Sr2PtZn [R3m, no. 160]; HSEsol; average volume per atom 32.5 Å³ per atom
SrOBr [C2/m]; PET-MAD-S 1.6+D3(BJ) (machine-learned potential); average volume per atom 23.9 Å³ per atom
MoSi2-type Au2Al, [110] axis strained uniaxially by -0.8%; GGA-PBEsol; average volume per atom 16.1 Å³ per atom
Nb2Mo4IrAl [Pm, no. 6]; SOGGA11; average volume per atom 15.8 Å³ per atom